First-principles data

We ran r²SCANh on Sr32Ge8N31H [P1] and found that its enthalpy of formation is -0.73 eV atom⁻¹.

We ran r²SCAN on Ge3 K4 Si20 [No. 223] and found that its enthalpy of formation is -0.03 eV atom⁻¹.

When Ba1 O8 Sr2 V2 [No. 166] is calculated with r²SCAN, the enthalpy of formation is -3.13 eV atom⁻¹.

We ran r²SCAN on IrAg27Al4 [Pm-3m] and found that its enthalpy of formation is 0.03 eV atom⁻¹.

When UReB4 [P2/m] is calculated with r²SCAN, the enthalpy of formation is -0.50 eV atom⁻¹.

When Cu2Mo4O13 [P2/c] is calculated with r²SCAN, the enthalpy of formation is -1.80 eV atom⁻¹.

We ran r²SCAN+U on Mg5NiPt2O8 [P4/mmm] and found that its enthalpy of formation is -1.87 eV atom⁻¹.

When As5 Ba2 In5 [No. 62] is calculated with r²SCAN+rVV10, the enthalpy of formation is -0.74 eV atom⁻¹.

When Ga2 Se1 Te1 [No. 160] is calculated with HSE06+D3, the enthalpy of formation is -0.50 eV atom⁻¹.

We ran r²SCAN on B5 Ba10 Cu1 N12 [No. 84] and found that its enthalpy of formation is -1.06 eV atom⁻¹.

When Ge1 Hf3 O8 [No. 121] is calculated with r²SCAN, the enthalpy of formation is -3.30 eV atom⁻¹.

When Hf1 N4 Si2 [No. 164] is calculated with HSE06, the enthalpy of formation is -1.15 eV atom⁻¹.